Simulation summary

cubic BAs (space group F-43m), Mn on B's site, in its lowest form at each charge by HSE06 hybrid DFT (remark: not checked against measurements) → transition level above the valence band top at a hydrostatic volume change of -1.5% (0/-1) 0.498 eV, transition level above the valence band top at a hydrostatic volume change of +1.5% (0/-1) 0.470 eV, transition level above the valence band top at -2% biaxial strain in the (001) plane in the most favourable orientation (0/-1) 0.511 eV, transition level above the valence band top at +2% biaxial strain in the (001) plane in the most favourable orientation (0/-1) 0.434 eV, transition level above the valence band top at -1% strain under uniaxial stress along [110] in the most favourable orientation (0/-1) 0.498 eV, transition level above the valence band top at +1% strain under uniaxial stress along [110] in the most favourable orientation (0/-1) 0.478 eV
beta-Ga2O3, Ca-Ti pair (Ca_Ga–Ti_Ga), lowest-energy structure taken separately for each charge by HSE06 hybrid DFT (remark: the supercell may bias an open shell's anisotropy; not checked against measurements) → transition level above the valence band top at a hydrostatic volume change of -1.5% (+1/0) 0.487 eV, transition level above the valence band top at a hydrostatic volume change of +1.5% (+1/0) 0.510 eV, transition level above the valence band top at +2% biaxial strain in the (001) plane (+1/0) 0.406 eV, transition level above the valence band top at -1% strain under uniaxial stress along [100] (+1/0) 0.496 eV, transition level above the valence band top at +1% strain under uniaxial stress along [100] (+1/0) 0.491 eV
AlN, Ca-Ca pair (Ca_Al–Ca_Al), lowest-energy structure taken separately for each charge by HSE06 hybrid DFT (remark: not checked against measurements) → transition level above the valence band top at a hydrostatic volume change of -1.5% (0/-1) 1.002 eV, transition level above the valence band top at a hydrostatic volume change of +1.5% (0/-1) 0.972 eV, transition level above the valence band top at -2% biaxial strain in the (001) plane (0/-1) 1.212 eV, transition level above the valence band top at +2% biaxial strain in the (001) plane (0/-1) 0.730 eV, transition level above the valence band top at -1% strain under uniaxial stress along [100] in the most favourable orientation (0/-1) 1.040 eV, transition level above the valence band top at +1% strain under uniaxial stress along [100] in the most favourable orientation (0/-1) 0.941 eV
wurtzite ZnO (space group P63mc), Pb on Zn's site, in its lowest form at each charge by HSE06 hybrid DFT (remark: not checked against measurements) → transition level above the valence band top at a hydrostatic volume change of -1.5% (+2/+1) 1.042 eV, transition level above the valence band top at a hydrostatic volume change of +1.5% (+2/+1) 1.076 eV, transition level above the valence band top at -2% biaxial strain in the (001) plane (+2/+1) 0.956 eV, transition level above the valence band top at +2% biaxial strain in the (001) plane (+2/+1) 1.172 eV, transition level above the valence band top at -1% strain under uniaxial stress along [100] (+2/+1) 1.026 eV, transition level above the valence band top at +1% strain under uniaxial stress along [100] (+2/+1) 1.057 eV